GGA-PBEsol gives divanadium trioxide (V2O3) [C2/m, monoclinic] a heat of formation of -2.3 eV per atom. When V2O3 (R-3c) is measured, the formation enthalpy is -290 kcal/mol, or -2.52 eV/atom (298 K).
HSE06 hybrid DFT gives a neutral vacancy on the Si sublattice (site 2 of 3) in a sheet of silicon monoarsenide (SiAs) (simulation box of 36 atoms) an E_vac − E_CBM of 4.6 eV.
r2SCAN meta-GGA predicts that a neutral vacancy on the C sublattice (site 1 of 3) in ordered Hf0.2Ti0.8C [R-3m, rhombohedral] (supercell size: 40 atoms, reference: pure elements) has a defect formation enthalpy ΔHf of 1.4 eV.
HSE06 hybrid DFT predicts that an As-for-S substitution in BaIn2S2Se2 [Cccm, orthorhombic] (1 in every 8 substituted) has a calculated width of the largest electronic gap close to EF of 1.346 eV, a calculated HOMO-LUMO gap of 1.346 eV, a total magnetic moment per cell of 1 Bohr magnetons and a maximum local spin moment of 0.488 Bohr magnetons.
GGA-PBEsol predicts that Ba2Sr7 [P-3m1, trigonal] has a lowest zone-center optical phonon frequency (negative if imaginary) of 35.17 cm⁻¹.
GGA-PBEsol gives a neutral Ge-on-I antisite (site 1 of 2) in Sr4GeTeI2 [P2/m, monoclinic] (simulation box of 32 atoms) (remark: doubtful: the moment doesn't fit the electron count, so bands are partly filled on this k-mesh) a total magnetic moment per cell of 1.946 Bohr magnetons and a maximum local spin moment of 0.491 Bohr magnetons.
r2SCAN meta-GGA predicts that a neutral vacancy on the Cu sublattice (next to 3 Al and 8 Cu) in Ru2Cu7Al3 [P3m1, trigonal] (simulation box of 36 atoms) has an average outward relaxation of the first-neighbor shell around the defect of -0.086 Å and a max. displacement of host atoms of 0.270 Å.
MACE-MPA-0 (machine-learned potential) predicts that a SrMg2O3(100) slab [Immm, orthorhombic] (d_slab = 10.0 Å) has a γ_surf of 1.2 J/m2.
r2SCAN+SOC gives a BeZnTe2(110) slab [I-42d, tetragonal] (d_slab = 10.3 Å) a γ_surf of 0.4 J/m2.
DFT-LDA gives Cr3Si-type trimolybdenum silicide (remark: doubtful: the average over energy may be far from the value at the Fermi level itself, and can even change the other way) a mean density of states in a window of roughly ±0.4 eV centred on EF of 0.494 states/eV per atom.
HISS predicts that a La2Rh2Pd(101) slab [P4/mbm, tetragonal] (d_slab = 12.0 Å) has a mean density of states in a window of roughly ±0.2 eV centred on EF of 0.273 states/eV per atom.
BLYP gives Cl substituting for I (site 1 of 2) in CsCrI3 [Pbcn] (1 in 24) a total magnetic moment per cell of 32 Bohr magnetons and a maximum local spin moment of 3.705 Bohr magnetons.